Calculated properties

| Crystal | System | Theory | Remark | Result |
|---|---|---|---|---|
| H at an interstitial site near the interface between the MoS$_{2}$ monolayer and its amorphous SiO$_{2}$ overlayer | site 0.4 Å deep in the MoS$_{2}$ monolayer from interface 2, bound to 1 O (charge +1) or to 1 S (charge -1) | HSE06+D3(BJ) | one site in one model; includes a wider rearrangement of the stack; this method missed its lab check | (+1/-1) charge transition level above the VBM of monolayer MoS$_{2}$ 1.89 eV; (+1/-1) CTL below the CBM of monolayer MoS$_{2}$ 0.23 eV; trap energy E$_{T}$ − E$_{V}$ for the +1/-1 transition, with respect to the a-SiO$_{2}$ valence band 4.67 eV; E$_{C}$ − E$_{t}$ (+1/-1, a-SiO$_{2}$) 2.81 eV |
| missing Mo atom near the interface between an amorphous HfO$_{2}$ overlayer and monolayer MoS$_{2}$ | 3.0 Å from interface 1 on the monolayer MoS$_{2}$ side, 6-fold S-coordinated site | r2SCAN+rVV10 | one site in one model; a metastable level in HSE06; the carrier is trapped on other atoms nearby; not converged with the cell's size; the same calculation in HSE06 missed its lab check | (-1/-2) charge transition level above the VBM of monolayer MoS$_{2}$ 1.22 eV |